Calculated properties

With LC-ωPBE-D3(BJ)/SMD//B3LYP-D4, we obtain for Ta–O bond cleavage in TaO(OH)2-OTaO(OH)2 (a cluster model of Ta2O5) by HF in aqueous solution (3 additional explicit water molecules, 1 M etchant, pathway in which the metal first binds the incoming group) (remark: this method missed its lab check; the change with temperature is unreliable; the metal has fewer neighbors than in many solids, so may react far more easily than its film; the metal may hold too few waters; ωB97M-V's barriers on metals are below measured ones; forms with a further bridge, which can be much lower, were left out) a log10 of the Eyring rate constant per bond (s⁻¹) at 80 °C and 1 M etchant of 2.0.
With PBE0-D3(BJ)/SMD//B3LYP-D4, we obtain for Sn–O bond cleavage in Sn(OH)F2-OSn(OH)3 (a cluster model of SnO2) by HCl in aqueous solution (via initial addition of the incoming ligand to the metal, 1 M etchant as a preformed complex, 3 added explicit waters) (remark: this method missed its lab check; the change with temperature is unreliable; the metal has fewer neighbors than in many solids, so may react far more easily than its film; the metal may hold too few waters; ωB97M-V's barriers on metals are below measured ones; forms with a further bridge, which can be much lower, were left out) a log10 of the per-bond transition state theory rate in s⁻¹ at 80 °C with 1 M preformed etchant complex of 4.5.
Calculations on Si(OSiH3)F2–OSiH3 + H3O⁺(aq) (Si–O acid hydrolysis, SiO2 cluster model) (1 further explicit water, etchant at 1 mol/L, associative path) with DLPNO-CCSD(T)/CBS//B3LYP-D4 plus ωB97M-V/SMD solvation (remark: this method missed its lab check; the change with temperature is unreliable; with so few waters the barrier may be far off) yield a log10 of the Eyring rate constant per bond (s⁻¹) at 80 °C and 1 M etchant of -5.0 and a log10 of the Eyring rate constant per bond (s⁻¹) at 160 °C and 1 M etchant of -3.3.
Calculations on the aqueous reaction In(OH)2(H2O)-OSi(OH)3 + HCl (In–O cleavage, In silicate cluster model) (via initial addition of the incoming ligand to the metal, 1 M etchant as a preformed complex, 3 added explicit waters) with PBE0-D3(BJ)/SMD//B3LYP-D4 (remark: this method missed its lab check; the change with temperature is unreliable; the metal has fewer neighbors than in many solids, so may react far more easily than its film; the metal may hold too few waters; ωB97M-V's barriers on metals are below measured ones; forms with a further bridge, which can be much lower, were left out) yield a log10 of the per-bond transition state theory rate in s⁻¹ at 80 °C with 1 M preformed etchant complex of 9.3.
Calculations on Si–O bond cleavage in Si(OH)F2-OSiH3 (a cluster model of SiO2) by H3PO4 in aqueous solution (3 extra explicit H2O, [etchant] = 1 M, associative pathway) with ωB97M-V/C-PCM//B3LYP-D4 (remark: this method missed its lab check; the change with temperature is unreliable) yield a log10 of the Eyring rate constant per bond (s⁻¹) at 80 °C and 1 M etchant of 3.5.
Calculations on Si-Si bond cleavage in Si(SiH3)F2-SiH3 (a cluster model of silicon) by OH⁻ in aqueous solution (1 further explicit water, etchant at 1 mol/L, associative path) with DLPNO-CCSD(T)/CBS//B3LYP-D4 plus ωB97M-V/SMD solvation (remark: this method missed its lab check; the change with temperature is unreliable; with so few waters the barrier may be far off) yield a log10 of the Eyring rate constant per bond (s⁻¹) at 80 °C and 1 M etchant of 7.3.
With PBE0-D3(BJ)/SMD//B3LYP-D4, we obtain for the aqueous cleavage of the Si-N bond of SiF3-NHSiH3 (a cluster model of silicon nitride) by HF2⁻ (2 further explicit waters, etchant at 1 mol/L, associative path) (remark: this method missed its lab check; the change with temperature is unreliable; a deeper minimum may come first, from which it would be higher; ωB97M-V's Si-N barriers are far below those from measured etch rates) a log10 of the Eyring rate constant per bond (s⁻¹) at 80 °C and 1 M etchant of 7.8.
With r²SCAN-D4/SMD//B3LYP-D4, we obtain for the aqueous cleavage of the Ta-O bond of TaO(OH)2-OTaO(OH)2 (a cluster model of Ta2O5) by water (4 further explicit waters, in pure water, hydrolysis) (remark: this method missed its lab check; the change with temperature is unreliable; the metal has fewer neighbors than in many solids, so may react far more easily than its film; the metal may hold too few waters; ωB97M-V's barriers on metals are below measured ones; forms with a further bridge, which can be much lower, were left out) a log10(k_Eyring/s⁻¹) per bond at 80 °C in pure water of 3.2 and a log10(k_Eyring/s⁻¹) per bond at 160 °C in pure water of 4.9.
Calculations on hydrolysis of the Si–Si bond in the SiGe cluster model Si(OH)3-Si(SiH3)2GeH3 in aqueous solution (associative pathway in pure water, 3 extra explicit H2O) with ωB97M-V/C-PCM//B3LYP-D4 (remark: this method missed its lab check; the change with temperature is unreliable) yield a log10(k_Eyring/s⁻¹) per bond at 80 °C in pure water of -2.4 and a log10(k_Eyring/s⁻¹) per bond at 160 °C in pure water of -1.1.
With r²SCAN-D4/SMD//B3LYP-D4, we obtain for Sc–O bond cleavage in Sc(OH)F(H2O)-OSc(OH)2(H2O) (a cluster model of Sc2O3) by H3PO4 in aqueous solution (3 additional explicit water molecules, 1 M etchant, pathway in which the metal first binds the incoming group) (remark: this method missed its lab check; the change with temperature is unreliable; the metal has fewer neighbors than in many solids, so may react far more easily than its film; the metal may hold too few waters; ωB97M-V's barriers on metals are below measured ones; forms with a further bridge, which can be much lower, were left out) a log10 of the Eyring rate constant per bond (s⁻¹) at 80 °C and 1 M etchant of 6.2 and a log10 of the Eyring rate constant per bond (s⁻¹) at 160 °C and 1 M etchant of 7.3.
Calculations on the reaction Ga(OH)2(H2O)-AsH2 + CH3COOH (aq, Ga-As cleavage, GaAs cluster model) (3 additional explicit water molecules, 1 M etchant, pathway in which the metal first binds the incoming group) with ωB97M-V/C-PCM//B3LYP-D4 (remark: this method missed its lab check; the change with temperature is unreliable; the metal has fewer neighbors than in many solids, so may react far more easily than its film; the metal may hold too few waters; ωB97M-V's barriers on metals are below measured ones) yield a log10 of the Eyring rate constant per bond (s⁻¹) at 80 °C and 1 M etchant of -0.2.
Calculations on the aqueous cleavage of the Si-O bond of Si(CH3)(OH)2-OH (a cluster model of a low-k organosilicate) by water (3 further explicit waters, in pure water, associative path) with r²SCAN-D4/SMD//B3LYP-D4 (remark: this method missed its lab check; the change with temperature is unreliable) yield a log10(k_Eyring/s⁻¹) per bond at 80 °C in pure water of -3.8 and a log10(k_Eyring/s⁻¹) per bond at 160 °C in pure water of -2.4.
Calculations on Ga-P bond oxidation in an aqueous medium with HO2⁻ as the oxidant (GaP represented by a Ga(OH)2(H2O)-PH2 cluster) (microsolvated by 3 additional H2O, c(etchant) = 1 mol/L, oxidation in multiple steps) with ωB97M-V/SMD//B3LYP-D4 (remark: this method missed its lab check; probably too high, as this functional overestimates saddles with a long O-O bond; the metal has fewer neighbors than in many solids, so may react far more easily than its film; the metal may hold too few waters; ωB97M-V's barriers on metals are below measured ones) yield a log10 of the Eyring rate constant per bond (s⁻¹) at 25 °C and 1 M etchant of -6.9.
Calculations on the Cl2-induced oxidation in water of the In–As linkage in an In(OH)2(H2O)–AsH2 cluster representing InAs (microsolvated by 3 additional H2O, c(etchant) = 1 mol/L, oxidation in multiple steps) with LC-ωPBE-D3(BJ)/SMD//B3LYP-D4 (remark: this method missed its lab check; the change with temperature is unreliable; another path, with a much lower barrier, may be taken instead; rough, as its top isn't a saddle; the metal has fewer neighbors than in many solids, so may react far more easily than its film; the metal may hold too few waters; ωB97M-V's barriers on metals are below measured ones) yield a log10 of the Eyring rate constant per bond (s⁻¹) at 80 °C and 1 M etchant of 11.1.
With DLPNO-CCSD(T)/CBS//B3LYP-D4 plus ωB97M-V/SMD solvation, we obtain for the aqueous cleavage of the Ge-O bond of GeH2(SiH3)-OH (a cluster model of SiGe) by F⁻ (3 further explicit waters, etchant at 1 mol/L, associative path) (remark: this method missed its lab check; the change with temperature is unreliable; rough, as its top isn't a saddle) a log10 of the Eyring rate constant per bond (s⁻¹) at 80 °C and 1 M etchant of -2.3.
With PBE0-D3(BJ)/SMD//B3LYP-D4, we obtain for Si–O bond cleavage in SiF3-OSiH3 (a cluster model of SiO2) by NH3 in aqueous solution (3 extra explicit H2O, [etchant] = 1 M, associative pathway) (remark: this method missed its lab check; the change with temperature is unreliable; another of the molecules may react from a side branch more easily) a log10 of the Eyring rate constant per bond (s⁻¹) at 80 °C and 1 M etchant of 5.1.
Calculations on acid-promoted hydrolysis of the Zr–N linkage in Zr(OH)3-NH2, a molecular model of surface-oxidised zirconium nitride, by H3O⁺ in the aqueous phase (3 more waters included explicitly, 1 mol dm⁻³ etchant, proceeds by hydrolysis) with ωB97M-V/C-PCM//B3LYP-D4 (remark: this method missed its lab check; the change with temperature is unreliable; the metal has fewer neighbors than in many solids, so may react far more easily than its film; the metal may hold too few waters; ωB97M-V's barriers on metals are below measured ones) yield a log10 of the Eyring rate constant per bond (s⁻¹) at 80 °C and 1 M etchant of 4.9 and a log10 of the Eyring rate constant per bond (s⁻¹) at 160 °C and 1 M etchant of 6.3.
Calculations on the rupture of the Si–N linkage of Si(NH2)(OH)2-NHSiH3, a molecular model of silicon nitride, by HF together with HCl in aqueous medium (associative route in 1 M pre-associated etchant with 3 extra explicit solvent waters) with PBE0-D3(BJ)/SMD//B3LYP-D4 (remark: this method missed its lab check; the change with temperature is unreliable; probably overstates the barrier, as another protonated group would leave first; rough, as its top isn't a saddle; ωB97M-V's Si-N barriers are far below those from measured etch rates) yield a log10 of the per-bond transition state theory rate in s⁻¹ at 80 °C with 1 M preformed etchant complex of 9.7.
Calculations on the aqueous-phase Si-O bond-breaking reaction between the H2PO4⁻ anion and SiF3-OH (3 extra explicit H2O, [etchant] = 1 M, associative pathway) with PBE0-D3(BJ)/SMD//B3LYP-D4 (remark: this method missed its lab check; the change with temperature is unreliable) yield a log10 of the Eyring rate constant per bond (s⁻¹) at 80 °C and 1 M etchant of 6.7 and a log10 of the Eyring rate constant per bond (s⁻¹) at 160 °C and 1 M etchant of 7.1.
With r²SCAN-D4/SMD//B3LYP-D4, we obtain for the wet-etch step in which aqueous F⁻ breaks the Sn-N bond of SnF3-NHSn(OH)3 (a surface cluster model of surface-oxidized tin nitride) (3 additional explicit water molecules, 1 M etchant, pathway in which the metal first binds the incoming group) (remark: this method missed its lab check; the change with temperature is unreliable; a lower path may exist; the metal has fewer neighbors than in many solids, so may react far more easily than its film; the metal may hold too few waters; ωB97M-V's barriers on metals are below measured ones; forms with a further bridge, which can be much lower, were left out) a log10 of the Eyring rate constant per bond (s⁻¹) at 80 °C and 1 M etchant of -3.6.
With LC-ωPBE-D3(BJ)/SMD//B3LYP-D4, we obtain for the Br2-induced oxidation in water of the Cd–Te linkage in a Cd(OH)(H2O)2–TeH cluster representing CdTe (microsolvated by 3 additional H2O, c(etchant) = 1 mol/L, oxidation in multiple steps) (remark: this method missed its lab check; the change with temperature is unreliable; rough, as its top isn't a saddle; the metal has fewer neighbors than in many solids, so may react far more easily than its film; the metal may hold too few waters; ωB97M-V's barriers on metals are below measured ones) a log10 of the Eyring rate constant per bond (s⁻¹) at 80 °C and 1 M etchant of 9.6.
Calculations on aqueous-phase rupture of the Ti–O linkage in Ti(OH)3-OTi(OH)3, a cluster mimicking TiO2, by HF2⁻ in the presence of NH4⁺ (via initial addition of the incoming ligand to the metal, 1 M etchant as a preformed complex, 3 added explicit waters) with ωB97M-V/C-PCM//B3LYP-D4 (remark: this method missed its lab check; the change with temperature is unreliable; B3LYP-D4 and ωB97M-V disagree, so the saddle may be misplaced; the metal has fewer neighbors than in many solids, so may react far more easily than its film; the metal may hold too few waters; ωB97M-V's barriers on metals are below measured ones; forms with a further bridge, which can be much lower, were left out) yield a log10 of the per-bond transition state theory rate in s⁻¹ at 80 °C with 1 M preformed etchant complex of 1.9.
With PBE0-D3(BJ)/SMD//B3LYP-D4, we obtain for the aqueous-phase reaction Ti(OH)3-OTi(OH)3 + H2C2O4 breaking the Ti-O bond (cluster model of TiO2) (3 additional explicit water molecules, 1 M etchant, pathway in which the metal first binds the incoming group) (remark: this method missed its lab check; the change with temperature is unreliable; the metal has fewer neighbors than in many solids, so may react far more easily than its film; the metal may hold too few waters; ωB97M-V's barriers on metals are below measured ones; forms with a further bridge, which can be much lower, were left out) a log10 of the Eyring rate constant per bond (s⁻¹) at 80 °C and 1 M etchant of 4.4.
With r²SCAN-D4/SMD//B3LYP-D4, we obtain for the aqueous cleavage of the Si-H bond of Si(OH)-H on an edge of a ten-atom cage cut from silicon and capped with H, as on a (100) face (a cluster model of silicon) by HF with H3O⁺ (associative route in 1 M pre-associated etchant with 3 extra explicit solvent waters) (remark: this method missed its lab check; the change with temperature is unreliable) a log10 of the per-bond transition state theory rate in s⁻¹ at 80 °C with 1 M preformed etchant complex of 2.2.
Calculations on the aqueous cleavage of the Ge-Ge bond of Ge(OGeH3)3-GeH3 (a cluster model of germanium under its native oxide) by F⁻ (3 extra explicit H2O, [etchant] = 1 M, associative pathway) with ωB97M-V/C-PCM//B3LYP-D4 (remark: this method missed its lab check; the change with temperature is unreliable; rough, as its top isn't a saddle; ωB97M-V's barriers for Ge and SiGe are far above those from measured etch rates) yield a log10 of the Eyring rate constant per bond (s⁻¹) at 80 °C and 1 M etchant of -8.0.
With PBE0-D3(BJ)/SMD//B3LYP-D4, we obtain for the aqueous oxidation of the Si-Sb bond of SiH2(OH)-SbH2 (a cluster model of antimony-doped silicon) by HO2⁻ (3 further explicit waters, etchant at 1 mol/L, multistep oxidation) (remark: this method missed its lab check; the change with temperature is unreliable) a log10 of the Eyring rate constant per bond (s⁻¹) at 80 °C and 1 M etchant of 6.5.
Calculations on Hf–O bond cleavage in Hf(OH)F2-OHf(OH)3 (a cluster model of HfO2) by HF in aqueous solution (3 additional explicit water molecules, 1 M etchant, pathway in which the metal first binds the incoming group) with LC-ωPBE-D3(BJ)/SMD//B3LYP-D4 (remark: this method missed its lab check; the change with temperature is unreliable; the metal has fewer neighbors than in many solids, so may react far more easily than its film; the metal may hold too few waters; ωB97M-V's barriers on metals are below measured ones; forms with a further bridge, which can be much lower, were left out) yield a log10 of the Eyring rate constant per bond (s⁻¹) at 80 °C and 1 M etchant of 3.2.
With PBE0-D3(BJ)/SMD//B3LYP-D4, we obtain for the aqueous cleavage of the Si-O bond of Si(SiH3)3-OH (a cluster model of silicon) by water (helped by H3PO4) (1 M etchant, +3 explicit H2O, direct reaction, no adduct formed) (remark: this method missed its lab check; the change with temperature is unreliable) a log10 of the Eyring rate constant per bond (s⁻¹) at 80 °C and 1 M etchant of -0.3 and a log10 of the Eyring rate constant per bond (s⁻¹) at 160 °C and 1 M etchant of 0.2.
With ωB97M-V/C-PCM//B3LYP-D4, we obtain for the rupture of the Si–N linkage of Si(OH)3-NHSi(OH)3, a molecular model of silicon nitride, by HF together with HCl in aqueous medium (associative route in 1 M pre-associated etchant with 3 extra explicit solvent waters) (remark: this method missed its lab check; the change with temperature is unreliable; ωB97M-V's Si-N barriers are far below those from measured etch rates) a log10 of the per-bond transition state theory rate in s⁻¹ at 80 °C with 1 M preformed etchant complex of 10.5.
Calculations on the aqueous oxidation of the Si-P bond of Si(OH)3-PH2 (a cluster model of phosphorus-doped silicon) by H2O2 (3 further explicit waters, etchant at 1 mol/L, multistep oxidation) with r²SCAN-D4/SMD//B3LYP-D4 (remark: this method missed its lab check; the change with temperature is unreliable; a lower path may exist) yield a log10 of the Eyring rate constant per bond (s⁻¹) at 80 °C and 1 M etchant of 1.0.
Calculations on aqueous-phase Ge–O bond scission by F⁻ in the Ge(OH)3-OSiH3 model cluster for the oxide of SiGe (2 extra explicit H2O, [etchant] = 1 M, associative pathway) with DLPNO-CCSD(T)/CBS//B3LYP-D4 plus ωB97M-V/SMD solvation (remark: this method missed its lab check; the change with temperature is unreliable) yield a log10 of the Eyring rate constant per bond (s⁻¹) at 80 °C and 1 M etchant of 4.1.
Calculations on the aqueous cleavage of the Sn-O bond of Sn(CH3)(OH)2-OSn(OH)2CH3 (a cluster model of a tin-oxo resist) by HF with H3O⁺ (via initial addition of the incoming ligand to the metal, 1 M etchant as a preformed complex, 3 added explicit waters) with r²SCAN-D4/SMD//B3LYP-D4 (remark: this method missed its lab check; the change with temperature is unreliable; the metal has fewer neighbors than in many solids, so may react far more easily than its film; the metal may hold too few waters; ωB97M-V's barriers on metals are below measured ones; forms with a further bridge, which can be much lower, were left out) yield a log10 of the per-bond transition state theory rate in s⁻¹ at 80 °C with 1 M preformed etchant complex of 8.2.